DFT results

1. AgSc6Te2 (P-62m), (10-10) face, slab thickness = 13.5 Å: r2SCAN density of states within about 0.2 eV of the Fermi energy 1.198 states/eV per atom
2. In4ZnCa5 (P4/mmm), (110) face, slab thickness = 5.3 Å: r2SCAN (remark: doubtful: the cells may differ in a second way, such as a distortion that only some of them made, so their differences needn't come from the stated change) surface energy γ 0.68 J/m²
3. PtSn2TiSe8 (P2/m): rev-vdW-DF2 density of states within about 0.4 eV of the Fermi energy 0.330 states/eV per atom
4. Al3NiY3 (P-1), neutral aluminum vacancy (V_Al) (next to 2 Al and 3 Ni), 28-atom simulation cell, with respect to the elemental phases: r2SCAN+rVV10 E_form 2.31 eV
5. Sn6AgAu2Pd3 (C2/m), substitutional gallium on the tin site (Ga_Sn) (next to 2 Ag, 1 Au and 3 Pd), 1 of 18 replaced: PET-MAD-S 1.6 (machine-learned potential) substitutional energy 0.04 eV
6. CrRbSe2 (R-3m): PBEsol largest local magnetic moment (spin contribution) 2.991 μB
7. AuCaSrSi3 (Fmmm), neutral antisite strontium on the calcium sublattice (Sr_Ca), 24-atom simulation cell, with respect to the elemental phases: PET-OMat-S (machine-learned potential) E_form 0.01 eV
8. Pt3Hf2Mg2 (Cm): r2SCAN a 7.824 Å, cell parameter along the b axis 4.516 Å, length of lattice vector c 7.778 Å, volumetric mass density 12.71 g/cm³, ⟨dNN⟩ 2.727 Å, average bond length from Mg to its 11 closest atoms 2.953 Å